Calculated properties

Compound  Space group  Case  Method  Remark  Substitution energy [eV]
TaNbO$_{5}$  C2  Cl$_\text{O}$ center (site 1 of 6), 1 in 20  r²SCAN  -  4.28
Cd$_{3}$Zn$_{5}$S$_{5}$Se$_{3}$  Cm  As$_\text{Se}$ center (next to 2 Cd and 2 Zn), 1 in 6  N12  doubtful: it includes the strain energy of another functional's geometry  1.91
PbFCl-type europium oxychloride  -  F$_\text{O}$ center, 1 in 8  SevenNet-0 (machine-learned potential)  -  -2.61
Rh$_{2}$Si  Pnma  Sn$_\text{Si}$ center, 1 in 8  GGA-PBEsol  -  1.77
Pt$_{2}$Pd$_{3}$  I4/mmm  Au$_\text{Pd}$ center (next to 8 Pd and 4 Pt), 1 in 15  SOGGA  doubtful: it includes the strain energy of another functional's geometry  0.03
In3Ga2Al3P8  Cm  Tl substituting for In (site 2 of 3), 1 in 6  HSE  doubtful: it includes the strain energy of another functional's geometry  1.06
Ti$_{3}$Se$_{4}$  P6$_{3}$/m  Ag$_\text{Ti}$ center, 1 in 12  PET-OMat-S (machine-learned potential)  -  2.81
Ti$_{2}$TaNbN$_{4}$  I4/mmm  S$_\text{N}$ center (next to 1 Nb, 1 Ta and 4 Ti), 1 in 20  optB88-vdW  doubtful: it includes the strain energy of another functional's geometry  2.63
NaSe2  I-42d  Bi substituting for Se (4-fold site), 1 in 32  GGA-PBEsol  -  0.77
ordered PbS$_{0.25}$Se$_{0.75}$  Imm2  Sb$_\text{Pb}$ center (site 2 of 3), 1 in 16  GGA-PBEsol  doubtful  1.08
Sn$_{3}$Ge$_{4}$S$_{3}$Se$_{4}$  Cm  Al$_\text{Ge}$ center (site 2 of 4), 1 in 12  HSE  doubtful: it includes the strain energy of another functional's geometry  -0.60
Hg$_{2}$GeTe$_{4}$  I-4  Ag$_\text{Hg}$ center (site 2 of 2), 1 in 10  r²SCAN  -  0.57
LiHg$_{2}$AlSe$_{4}$  I-4  Zn$_\text{Hg}$ center (site 1 of 2), 1 in 10  r²SCAN+D3(BJ)-ATM  -  -1.15
ordered Zr$_{0.5}$Ti$_{0.5}$Te$_{2}$  P2/m  Ge$_\text{Te}$ center (next to 1 Ti and 2 Zr), 1 in 16  optPBE-vdW  doubtful: it includes the strain energy of another functional's geometry  2.01
ZrCuAl$_{2}$  P4/mmm  Zn$_\text{Al}$ center, 1 in 16  r²SCAN  -  0.54
Mg$_{2}$Ir$_{5}$GaB$_{2}$  P4/mbm  Al$_\text{Ga}$ center, 1 in 4  HSE  doubtful: it includes the strain energy of another functional's geometry  -0.77
TaMn$_{2}$Ga  Fm-3m  Ti$_\text{Ta}$ center, 1 in 8  r²SCAN  doubtful  -0.55
Zr2AgSe4  I41/amd  Li substituting for Ag, 1 in 4  PET-OMat-S (machine-learned potential)  -  -1.88
TaVPt$_{6}$  P4/mmm  Nb$_\text{V}$ center, 1 in 4  GGA-PBEsol  -  -0.35
NbV$_{2}$  P6$_{3}$/mmc  Ti$_\text{V}$ center (6-fold site), 1 in 24  HSE  -  0.80
face-centered cubic iridium  -  Y$_\text{Ir}$ center, 1 in 27  r²SCAN  -  -0.44
WAlO$_{4}$  C2/m  Bi$_\text{W}$ center, 1 in 8  r²SCAN  -  5.76
rhombohedral double perovskite Ba$_{2}$BiTaO$_{6}$  -  Ni$_\text{Ta}$ center, 1 in 4  r²SCAN+rVV10  -  8.73
Zr$_{5}$Sn$_{3}$C  P6$_{3}$/mcm  In$_\text{Sn}$ center, 1 in 12  HSE  -  0.72
Hg$_{2}$Zn$_{3}$Se$_{4}$Te  Cm  Cd$_\text{Hg}$ center (site 2 of 2), 1 in 6  vdW-DF2  doubtful: it includes the strain energy of another functional's geometry  -1.31
Sc$_{2}$Zr$_{3}$C$_{4}$  C2/m  Hf$_\text{Zr}$ center (6-fold site), 1 in 9  HSE  -  -0.09
Pt9Zn2Sn  P4/mmm  Au substituting for Pt (site 1 of 4), 1 in 18  LDA  doubtful: it includes the strain energy of another functional's geometry  0.46
Hf$_{2}$TaMoSi$_{2}$  Pmc2$_{1}$  Nb$_\text{Ta}$ center, 1 in 4  GGA-PBEsol  -  -0.03
Ta$_{3}$AlC$_{2}$ MAX phase  -  Sc$_\text{Ta}$ center (3-fold site), 1 in 24  r²SCAN+SOC  doubtful: it includes the strain energy of another functional's geometry  -0.22
Sb4S2SeTe3  P1  Br substituting for Se, 1 in 4  r²SCAN+D3(BJ)  doubtful  -0.35
ordered In$_{0.875}$Ga$_{0.125}$As  P2  Ge$_\text{As}$ center (site 4 of 4), 1 in 16  MS0  doubtful: it includes the strain energy of another functional's geometry  1.24
La5Ag2Sn  I4/mcm  Lu substituting for La (12-fold site), 1 in 20  GGA-PBEsol  -  0.13